First-principles data

According to r²SCAN, BaIrIn6 (space group P4/mmm) has a wavelength at the reflectance minimum of 700 nm and a R at the reflectance dip of 49 %.

According to r²SCAN, Cs2U3OsO12 (space group R-3m, #166) has an Os-projected spin moment magnitude from a calculation with spin-orbit coupling of 1.20 μ_B.

At the r²SCAN level, La2Ag2Sn (space group Immm, #71) shows an Ag–Ag nearest-neighbor distance of 2.76 Å, a minimum Ag–Sn interatomic distance of 2.91 Å and a minimum La–Ag interatomic distance of 3.25 Å.

According to HSE06, Li6WN4 (space group P42/nmc) has a calculated minimum direct band gap of 4.34 eV, a bandgap calculated with spin–orbit coupling (SOC) of 4.30 eV and a calculated lowest direct energy gap with spin–orbit effects of 4.33 eV.